Calculated properties

According to ωB97M-V//r2SCAN+rVV10, the etch step (*Si)2SiF2 + HF(g) → (*Si)SiF3 + *SiH (HF breaking the Si-Si back bond; once the site has reacted with 1 HF) on H-terminated Si(111) with one H per top-layer Si atom (in-plane supercell area: 1.15 nm2) (remark: r2SCAN+rVV10 missed its lab check on barriers) has a ΔE‡ relative to the adsorbed state of 1.49 eV, a transition state energy with respect to the separated reactants of 1.24 eV and a reverse activation energy of 2.54 eV.

At the r2SCAN+rVV10 level, the reaction O-H* + Ru(EtCp)(dmpd) → O-Ru(EtCp)* + Hdmpd (first ligand exchange; dmpd = 2,4-dimethylpentadienyl) on α-cristobalite SiO2(101) surface with a single-silanol density of 4.9 nm⁻² (1.63 nm² simulation cell) (remark: this method missed its lab check on barriers) shows a transition-state energy relative to the adsorbed state of 1.08 eV, an E_TS relative to separated reactants of 0.06 eV, a reverse activation barrier measured from the adsorbed final state of 0.67 eV and an overall energy barrier including desorption (largest rise from any state to a later one) of 2.48 eV.